Computed values

* WMo3Te8 [Pmm2], +2% biaxial strain parallel to (010), zero out-of-plane strain: rVV10 (remark: doubtful) energy relative to the unstrained structure 9.219 meV per atom
* rhombohedral aluminum carbide, (11-20) biaxial strain, ε = +4.5%: PBE energy relative to the unstrained structure 47.46 meV per atom, mean in-plane stress σ_∥ (positive = tensile) 13.59 GPa
* half-Heusler ZrPdSn, +1.5% biaxial strain parallel to (111), zero out-of-plane strain: MACE-MPA-0 (machine-learned potential) energy relative to the unstrained structure 7.898 meV per atom, mean in-plane stress σ_∥ (positive = tensile) 3.724 GPa
* SnGeSeTe [Amm2], (001) biaxial strain, ε = -2.25%: PBE energy relative to the unstrained structure 12.13 meV per atom, mean in-plane stress σ_∥ (positive = tensile) -3.156 GPa
* IrCu3Al8 [C222], -3% biaxial strain in the (010) plane: r2SCAN (remark: doubtful) energy relative to the unstrained structure 21.23 meV per atom
* MgZnPI [P3m1], (0001) biaxial strain, ε = +0.8%: PET-OMat-S (machine-learned potential) energy relative to the unstrained structure 1.055 meV per atom, mean in-plane stress σ_∥ (positive = tensile) 0.702 GPa
* zirconium disulfide (ZrS2), two-dimensional (2D) nanosheet, biaxial in-plane strain ε = +2%: r2SCAN energy relative to the unstrained structure 8.541 meV per atom, mean in-plane stress (σ_xx + σ_yy)/2 (negative in compression) 1.808 N/m
* MgCu2VO4 [P-6m2], (0001) biaxial strain, ε = -0.5%: PBE energy relative to the unstrained structure 0.544 meV per atom
* TaNbO5 [Pmm2], +1.2% shear strain between [100] and [010]: LDA energy relative to the unstrained structure 0.090 meV per atom, shear stress component 0.178 GPa
* TiTaCo6 [P4/mmm], +1% uniaxial strain along [100]: PET-OMat-S (machine-learned potential) energy relative to the unstrained structure 0.592 meV per atom, uniaxial stress σ (positive in tension) 1.642 GPa
* rock-salt lanthanum arsenide [Fm-3m], -3.6% biaxial strain parallel to (001), zero out-of-plane strain: PBE energy relative to the unstrained structure 47.67 meV per atom, mean in-plane stress σ_∥ (positive = tensile) -7.859 GPa
* Ga3AlAs4 [P3m1], (0001) biaxial strain, ε = +1%: GFN1-xTB (tight binding) energy relative to the unstrained structure 1.817 meV per atom, mean in-plane stress σ_∥ (positive = tensile) 1.161 GPa
* BaSrHf2O6 [P4/mmm], +2.25% shear strain between [001] and [110]: SevenNet-l3i5 (machine-learned potential) energy relative to the unstrained structure 1.888 meV per atom, shear stress component 1.853 GPa
* Al3B2P2As3 [R3m], -3% biaxial strain parallel to (11-20), zero out-of-plane strain: MACE-MPA-0 (machine-learned potential) energy relative to the unstrained structure 21.42 meV per atom, mean in-plane stress σ_∥ (positive = tensile) -6.488 GPa
* MgCd2STe2 [Imm2], (100) biaxial strain, ε = +1%: LDA energy relative to the unstrained structure 1.284 meV per atom, mean in-plane stress σ_∥ (positive = tensile) 0.710 GPa
* NiAgAl2 [R3m], (0001) biaxial strain, ε = -3%: PW91 (remark: doubtful) energy relative to the unstrained structure 18.98 meV per atom